Calculated properties

compound, space group, system, theory, mean density of states in a window of roughly ±0.2 eV centred on EF [states/eV per atom], E_strain [meV per atom], "σ (uniaxial, tension positive) [GPa]"
monoclinic Si₃C₂, "Cm, monoclinic", "+1.6% uniaxial strain along [010], other dimensions held", GFN1-xTB (tight binding), 0.223, 1.696, 2.584